Simulation summary

MgLa2GaN [P4/mmm] / optPBE-vdW / density of states N(E) averaged over approximately EF ± 0.4 eV 0.517 states/eV per atom
Y2NBi [P4/nmm] / LDA (remark: doubtful: it includes the strain energy of another functional's geometry) / heat of formation -1.5 eV/atom
SrCa2F6 [P-31m], +1.6% biaxial strain in the (0001) plane / HSE06 / calculated energy gap 8.7 eV
ScPtAl [P-62m] / r2SCAN / average volume per atom 17 A^3/atom
La2Ni2GeSi [P-6m2] / PET-OMat-S (machine-learned potential) / bulk modulus B0 85 GPa
Nb3Ni2 [I4/mmm] / optB88-vdW / average volume per atom 15 A^3/atom
SrZn2 [P6/mmm] / PBEsol / minimum optical phonon frequency ω_min at the Γ point (imaginary modes negative) 115.1 cm-1 / 300 K lattice-scattering resistivity in the basal plane 15.47 μΩ cm / 300 K lattice-scattering resistivity along c 26.08 μΩ cm / electron-phonon coupling constant λ 0.516 / electron mean free path λ (300 K) 6.288 nm
CuAgSe4O10 [P-1] / PBEsol+SOC / total magnetic moment per atom 0.0 Bohr magnetons per atom